When gaseous BaC18H38N8 in the saturated vapor over solid Ba2(C9H19N4)4 (C9H19N4 has SMILES CC(=CC(C)=NN(C)C)[N-]N(C)C) (molecular crystal, space group P-1, 1 formula unit per primitive cell) is calculated with PBE0-D4//rev-vdW-DF2 (remark: the same calculation in rev-vdW-DF2 missed its lab check on differences between like compounds; melting and decomposition are ignored; this method overstates metal-organics' vapor pressures, on average over tenfold; a very soft mode may overstate the entropy and pressure), the mole fraction (at the temperature where the vapor pressure is 1 Torr) is 1.
We ran r2SCAN+rVV10//rev-vdW-DF2 on gaseous Zn4(C5H9O)4(Et)4 in the saturated vapor over solid Zn4(C5H9O)4(Et)4 (C5H9O has SMILES [O-]CC1CCC1) (I41/a phase, molecular solid, 2 formula units in each primitive cell) (remark: the same calculation in rev-vdW-DF2 missed its lab check on differences between like compounds; melting and decomposition are ignored) and found that its mole fraction (at the temperature where the vapor pressure is 1 Torr) is 0.99.
When gaseous LiC10H28NOSi2 in the saturated vapor over solid Li2(hmds)2(C4H10O)2 (C4H10O has SMILES CCOCC) (P-4n2 phase, molecular solid, 2 formula units in each primitive cell) is calculated with r2SCAN+rVV10//rev-vdW-DF2 (remark: the same calculation in rev-vdW-DF2 missed its lab check on differences between like compounds; melting and decomposition are ignored; a very soft mode may overstate the entropy and pressure), the mole fraction (at the temperature where the vapor pressure is 1 Torr) is 0.72.
When gaseous YC14H19O in the saturated vapor over solid Y2(OtBu)2(C5H5)4 (molecular solid, space group: P21/c, formula units per primitive cell: 2, packing: hypothetical, from the Er analog) is calculated with rev-vdW-DF2 (remark: this method missed its lab check on differences between like compounds; melting and decomposition are ignored; this method overstates metal-organics' vapor pressures, on average over tenfold; a very soft mode may overstate the entropy and pressure; this functional's sublimation energies depend on the pseudopotentials), the mole fraction (at the temperature where the vapor pressure is 1 Torr) is 0.98.
When gaseous Ga2(C2H6NO)2(Et)4 in the saturated vapor over solid Ga2(C2H6NO)2(Et)4 (C2H6NO has SMILES NCC[O-]) (molecular solid, space group: P21/c, formula units per primitive cell: 2, packing: hypothetical, from the Al analog) is calculated with r2SCAN-D4//rev-vdW-DF2 (remark: the same calculation in rev-vdW-DF2 missed its lab check on differences between like compounds; melting and decomposition are ignored; this method overstates metal-organics' vapor pressures, on average over tenfold; the molecule's bonding changes as it leaves the crystal), the mole fraction (at the temperature where the vapor pressure is 1 Torr) is 0.89.
When gaseous V2(OiPr)8 in the saturated vapor over solid V2(OiPr)8 (molecular crystal, space group P-1, Z = 1 in the primitive cell) is calculated with r2SCAN-D4//rev-vdW-DF2 (remark: the same calculation in rev-vdW-DF2 missed its lab check on differences between like compounds; melting and decomposition are ignored; this method overstates metal-organics' vapor pressures, on average over tenfold), the mole fraction (at the temperature where the vapor pressure is 1 Torr) is 9.1e-05.
We ran rev-vdW-DF2 on gaseous Bi2(Et)4 in the saturated vapor over solid Bi2(Et)4 (molecular crystal, space group P21/c, 2 formula units per primitive cell) (remark: this method missed its lab check on differences between like compounds; melting and decomposition are ignored; this method overstates metal-organics' vapor pressures, on average over tenfold; this functional's sublimation energies depend on the pseudopotentials) and found that its mole fraction (at the temperature where the vapor pressure is 1 Torr) is 1.